DFT results

Nb5AlP2 (No. 140) / r2SCAN / formation energy -0.78 eV per atom
Ce8Gd2O19 (No. 115) / r2SCAN / energy above hull 30 meV/atom / cohesive energy 6.92 eV/atom / density 7.17 g/cm³
CeNpS4 (P4/mmm) / r2SCAN / volume 23.2 Å³ per atom
germanium monophosphide (No. 160) / r2SCAN+rVV10 / electrons per atom (filled shells, Ge 4s) 1.3 / band centre from the Fermi level (filled shells, Ge 4s) -10.33 eV / electrons per atom (filled shells, Ge 4p) 2.5 / electrons per atom (filled shells, P 3p) 3.5 / band centre from the Fermi level (filled shells, P 3p) -4.03 eV
HfZrTi (No. 187) / r2SCAN / plasma frequency 3.09 eV / rms Fermi velocity 2.97 ×10⁵ m/s / resistivity times mean free path 16.7 ×10⁻¹⁶ Ω m² / lowest plasma frequency 3.09 eV / highest plasma frequency 3.11 eV / resistivity times mean free path along best axis 16.4 ×10⁻¹⁶ Ω m²
Cu6Au8Ga (R-3) / r2SCAN / electrons per atom (filled shells, Ga 4p) 2.5 / band centre from the Fermi level (filled shells, Ga 4p) -4.12 eV
La5Pb3As (No. 193) / r2SCAN / mean Bader charge (La) 1.41 e / mean Bader charge (Pb) -1.80 e / mean Bader charge (As) -1.64 e
CH2N6O2 (No. 2) / r2SCAN+rVV10 / computed band gap 3.52 eV